{"formula": "short-circuited Pt(111)/wurtzite Al0.67Sc0.33N(0001)/Pt(111) capacitor", "case": "8 cation planes thick, ordered alloy with zigzag chains of the rarer cation, fcc Pt strained to fit the film, abrupt single-domain model, polarized from bottom to top, with one added H atom in the top electrode, one per 55 Å², neutral cell", "xc": "r²SCAN+rVV10", "remark": "not checked against measurements", "added-H formation energy with H2 at 0 K as reference, no corrections [eV]": 0.10, "electrons transferred from defect to bottom-electrode atoms (Bader)": 0.00, "number of electrons donated by the defect to the top electrode's own atoms (Bader analysis)": 0.03, "Bader charge of the added H [e]": -0.02, "depth of the added H past the electrode's first metal plane [Å]": 1.35}